Calculated properties

crystal & case & theory & remark & result \\
\hline
thermal ALD of Ti5Si3 on Si/Ti-terminated Ti5Si3(0001) from Ti(CH3)2Cp2, then SiCl4, then H2 & doses: 10 Pa for 2 s then 100 Pa for 10 s then 100 Pa for 10 s, with 5 s purges & a mean-field microkinetic model on optB88-vdW//rev-vdW-DF2 (worse than guessing on published processes) & this model missed its lab check; the model has no sink for the precursor's carbon, so any that stays limits growth; some by-products' volatility is assumed; etching, with solid SiC favoured; that may be false, as this functional puts deposition too far uphill & net Si gain per ALD cycle at a substrate temperature of 300 °C -1.4 atoms/nm²; net Ti gain per ALD cycle at a substrate temperature of 300 °C -2.3 atoms/nm² \\
thermal ALD of TiSi on Si-terminated TiSi(210) (axes b < c < a) from Ti(CH3)2Cp2, then Si2H6 & doses: 10 Pa for 2 s then 100 Pa for 10 s, with 5 s purges & a mean-field microkinetic model on r2SCAN+rVV10//rev-vdW-DF2 (worse than guessing on published processes) & this model missed its lab check; growth from the precursor alone may be false; the model has no sink for the precursor's carbon, so any that stays limits growth; no growth of TiSi, with solid C favoured; that may be false, as this functional puts deposition too far uphill & net Si gain per ALD cycle at a substrate temperature of 300 °C 0.00 atoms/nm²; net Ti gain per ALD cycle at a substrate temperature of 300 °C 0.00 atoms/nm² \\
thermal ALD of TiSi2 by sequential TiI4, then SiHCl3, then H2 exposures on Si/Ti-terminated C54-type TiSi2(131) (axes ordered a < b < c) & doses: 10 Pa for 2 s then 100 Pa for 10 s then 100 Pa for 10 s, with 5 s purges & a mean-field microkinetic model on optB88-vdW//rev-vdW-DF2 (worse than guessing on published processes) & this model missed its lab check; some by-products' volatility is assumed; no growth of TiSi2; that may be false, as this functional puts deposition too far uphill; the outcome rests on a by-product's vapour pressure, which is very unsure & net Si gain per ALD cycle at a substrate temperature of 200 °C 0.015 atoms/nm²; net Ti gain per ALD cycle at a substrate temperature of 200 °C 0.0078 atoms/nm² \\